Compound; Space group; System; Functional; Remark; Result
gaseous Sc(SH)2; -; name: bis(sulfanyl)scandium; binary-encounter-Bethe (BEB) theory on G0W0 levels//ωB97X-D3(BJ); not checked against measurements; "total cross section for ionization by electron impact at 50 eV 13.4 Å²; total cross section for ionization by electron impact at 70 eV 13.4 Å²; total cross section for ionization by electron impact at 100 eV 12.4 Å²; total cross section for ionization by electron impact at 200 eV 9.30 Å²; total cross section for ionization by electron impact at 500 eV 5.23 Å²; total cross section for ionization by electron impact at 1000 eV 3.11 Å²"
amorphous In-Ga-Zn oxide (In:Ga:Zn = 3:2:1); -; O atom (neighbours Ga at 1.91 Å (which has 5 O), In at 2.12 Å (6 O), In at 2.22 Å (6 O), In at 2.45 Å (6 O)), defect-free, quenched sample 7, 1 eV broadening, energy scale calibrated to ZnO's measured peak; r2SCAN with half a core hole; "such values missed their lab check; a learned potential made the glass"; "leading-edge position of the O K-edge XAS at σ_abs = 0.25 Mb 531.33 eV; centre of gravity of the oxygen K-edge X-ray absorption spectrum over 528–548 eV 538.96 eV; O K-edge XAS peak position (1st of 4 peaks) 533.0 eV; E_peak (O K-edge XAS, 2nd of 4 peaks) 536.0 eV; O K-edge XAS peak energy E_peak (3rd of 4) 537.5 eV; position of the 4th of 4 absorption peaks at the O K edge 539.3 eV"
Ta interstitial in hydrogenated amorphous silicon carbonitride (a-SiCN:H, 39 at.% H); -; net charge +1, mean of per-cell minimum-energy sites; DFT-r2SCAN; the glass is a bond-switching model; "net Bader charge of Ta 2.25 e; M_tot 0.0 Bohr magnetons"
Zn₂SnO₄; P4₁22; B in an interstitial position (Bᵢ); DFT-HSE06; this charge state isn't settled; B–O nearest-neighbour bond length for charge +3 1.39 Å
H interstitial in an amorphous In-Sn mixed oxide (In:Sn = 9:1 by moles of metal); -; sample #6, 153 atoms; r2SCAN + transition-state theory; "a learned potential made the glass; the activation energy is too high, to judge by measurements on In-Ga-Zn oxides"; "E_a from an Arrhenius fit of the defect diffusivity over 100–400 °C, charge state +1 1.32 eV; log10 of the diffusion prefactor in cm²/s (charge +1, 100 to 400 °C) -1.8"
Q³ α-cristobalite SiO₂(101) surface (4.9 SiOH nm⁻²); -; band of the antisymmetric deformation of CH3 bonded to Mo (2 modes per cell) at the reacting site after the step O-MoCl4* + AlMe3 → O-MoMeCl3* + AlMe2Cl (earlier: MoCl5 binds at O-H and loses Cl as HCl), simulation cell of 1.6 nm²; r2SCAN+rVV10; "not checked against measurements; the product may have lower forms"; absolute IR intensity A per cell (E-field perpendicular to the surface) 3.7 km/mol
(111) face of bare platinum; -; ordered monolayer of the alkyne C12H5F17 (R-C≡CH → RCC* + ½ H2, R = 1H,1H,2H,2H-perfluorodecyl), coverage 2.5 molecules nm⁻², 1 per surface cell; rev-vdW-DF2; this kind of calculation missed its lab check; SAM thickness (uncoated surface's top atom to molecules' top atom, H atoms excluded) 10.8 Å
MgO; -; Ca-vacancy pair (Ca_Mg–V_Mg), in the lowest-energy configuration along its migration path; DFT-PBEsol; not checked against measurements; "relaxation volume of the defect with charge -2, electron chemical potential at the VBM 13.0 Å^3; charge-state -2 relaxation volume, Fermi level pinned to the conduction band edge -6.5 Å^3"
H adsorbed on the Ni/Si-terminated (111) surface of NiSi with 6.0 preadsorbed I atoms per nm²; -; A = 1.16 nm²; RPBE//rev-vdW-DF2; the same calculation in rev-vdW-DF2 missed its lab check on clean surfaces; "ΔE_f (vs. H₂(g)) -0.03 eV; shift in adsorption energy vs. the clean surface (positive if weaker) 0.50 eV"
freestanding (001)-oriented HfO₂ thin film 2 cation layers thick, cut from the ferroelectric orthorhombic Pca2_1 phase; -; bulk P along [001], H₂O surface density of 2 per 26 Å² on each of the two faces; LDA on r2SCAN+rVV10 geometries; not checked against measurements; polymorph energy of the bulk from which the slab was cut, measured from the monoclinic (P21/c) bulk 48.6 meV per cation
clean β-Ga₂O₃(010) surface; -; "band of the antisymmetric C-H stretch of CH3 bonded to N (the higher in wavenumber of 2 such; 2 modes per cell) at the reacting site after the step SiMe3(NMe2) → SiMe3* + NMe2*, simulation cell of 1.4 nm²"; DFT-PBEsol; "not checked against measurements; the product may have lower forms"; absolute IR intensity A per cell (E-field perpendicular to the surface) 2.1 km/mol
Sb segregated at the Σ9 (114)[11̄0] symmetric tilt grain boundary in bcc Mo; -; A = 0.84 nm² per solute; DFT-r2SCAN; only its sign was checked against measurements; "Rice-Wang strengthening energy per solute atom (positive = strengthening, negative = embrittling), solute in its most stable site on either fracture surface -2.50 eV; change in work of separation per unit area (solute at its most stable site on either fracture surface) -0.48 J/m²"
diamond-cubic Ge; Fd-3m; N on Ge's site next to Si on Ge's site, at the measured lattice, charge 0, spin 1/2, about Cs symmetry, nucleus: Ge with 3 Ge at 2.44 to 2.45 Å, with the most spin; DFT-HSE06; the isotropic part lacks core polarization; "isotropic ⁷³Ge hyperfine constant -154 MHz; b(⁷³Ge) (hyperfine tensor with A∥ = a + 2b) -23.0 MHz"
reaction Rh(CH2CHCHCH2)(Cp)* → Rh(CH2CHCCH2)(Cp)* + H* on Rh(211) precovered with 7.9 NH per nm²; -; A = 1.78 nm²; rev-vdW-DF2; -; "breaking C-H bond distance at the TS 1.54 Å; absolute value of the transition-state imaginary frequency, frozen slab 773 cm^-1; transition-state net Bader charge of the adsorbate -0.40 e; zero-point energy correction to the forward activation energy -0.25 eV"
amorphous Si₂N₂O surface with NH₂, OH and NH densities of 1.7, 3.4 and 3.4 nm⁻², respectively; -; "surface N atom (bonded to 3 H and Si; donating an H bond to F, donating an H bond to N; 0.5 Å below the adsorbate-free surface's top heavy atom) beside intact adsorbed WF6, surface coverage 0.85 nm⁻²"; r2SCAN on r2SCAN+rVV10 geometries; "one small patch, and a learned potential made the glass; the surface is metastable, as it has a lower form; a bond of the surface opens"; "Bader atomic charge q(N) in the electronic ground state -1.60 e; Bader charge of N with the core hole (hole charge included) -1.47 e"
2×1-reconstructed Si₀.₅Ge₀.₅(100) surface, one H per dimer atom; -; etch step F2(g) → F (on a further Si) + F (on its neighbour Si), with the surface's Si-Si and Ge-Si parted (the first reaction of F2 near the Ge-Si back bond of (*Si)2(*SiH)GeH), near the site: one Si atom starts bonded to Si at 2.36, Si at 2.36, Si at 2.39, Ge at 2.41 Å, 1.22 nm² cell; r2SCAN+rVV10; one random arrangement of the alloy; zero-point energy correction to the reaction energy, from separated reactants to product 0.04 eV
GaAl₃P₄; P4̄3m; Ga-site Ru (Ru_Ga), chemically ordered alloy; DFT-HSE06; -; "Ru–P nearest-neighbour bond length for charge -2 2.35 Å; magnitude of the Ru displacement from its lattice site for defect charge -2 0.00 Å"
S-site Ni in free-standing 1T-HfS₂ single layer; -; -; dielectric-dependent range-separated hybrid r2SCAN; "the same atoms are lower as another defect; such values missed their lab check"; "(2+/1+) defect level above the top of the valence band 1.29 eV; (2+/1+) defect level below the bottom of the conduction band 1.77 eV; ε(+2/+1) vs. vacuum -6.21 eV; (1+/0) defect level above the top of the valence band 1.64 eV; (1+/0) defect level below the bottom of the conduction band 1.42 eV; ε(+1/0) vs. vacuum -5.86 eV"
Al(CH₃)₃ on the Al/Ir-terminated (110) surface of IrAl at an initial PF₃ coverage of 2.9 nm⁻²; -; A = 1.02 nm²; rev-vdW-DF2; "a bond is so stretched that an adsorbate may be little more than its pieces; an adsorbed state may be short-lived"; "net Bader charge of the adsorbate 0.52 e; ΔΦ_ads -0.13 eV; upper end of the adsorbate's harmonic vibrational spectrum 3096 cm^-1"
gas-phase dissociative ionization e⁻ + Pt(MeCp)Me2(NH2) → Pt(MeCp)Me2 + NH2⁺ + 2 e⁻; -; -; ωB97M-V//ωB97X-D3(BJ); not checked against measurements; thermodynamic threshold energy at 0 K 13.19 eV
AuAl2; Fm-3m; interstitial N next to a vacancy of Al; RPBE + defect scattering theory; "not checked against measurements; spin-orbit coupling would change it; only metastable, as the same atoms are lower as a pair"; residual resistivity increase per at.% of defects, dilute limit 22.0 μΩ cm per at.%
Hf₀.₅Zr₀.₅O₂ (polar orthorhombic Pca2₁) doped with Ca on 6.25% of the cation sublattice and charge-balanced by vacancies on 3.12% of O sites; -; (001)-oriented film at +2% epitaxial strain, biaxial, one Hf₁₅Zr₁₅Ca₂O₆₂ special quasirandom structure, uniform switching in which polar layers become spacers and vice versa; DFT-r2SCAN; "the same calculation in r2SCAN+rVV10 missed its lab check; real films switch at far lower fields"; "intrinsic coercive field from max. dE/dP along the path, forward switching 11.6 MV/cm; homogeneous-switching coercive field from the path's steepest slope, backward 12.9 MV/cm"
a-Hf₂Si₂O₅N₂; -; reaction Si-N + H2 → Si-H + H-N of one molecule with one Si-N bond, at one 1.74 Å bond picked as typical, with the attacked Si bonded to 1 O and 3 N, and the leaving N to 2 Si and 1 Hf at angles of 91° and 138° to the bond; r2SCAN+rVV10; "this method missed its lab check on reaction energies; a learned potential made the glass; the search is unsure in glasses with a metal; the attacked bond doesn't fully break"; energy of the product minus that of the free molecule plus the empty glass 1.14 eV
O vacancy in the vicinity of the a-HfO₂/a-La₂O₃ interface; -; 0.5 Å into the amorphous La2O3 from interface 1, total charge 0, reaction: the O vacancy + H2 → 2 H on its cations; r2SCAN+rVV10; "one path at one site in one model; the H2 is bound to the site; a doubtful saddle; no saddle lies above both ends; not checked against measurements"; apparent reaction barrier measured from the isolated neutral site and gaseous H₂ 0.15 eV